| formula | symmetry | method | volumetric mass density [g/cm^3] |
|---|---|---|---|
| GeIrTi | #46 | DFT (r2SCAN) | 11.5 |